## gaseous Ph⁻, singlet, anion of: phenyl radical
ωB97X-D3(BJ) results
shortest C-C bond length: 1.397 Å
longest C-C bond length: 1.415 Å
C-H bond length: 1.095 Å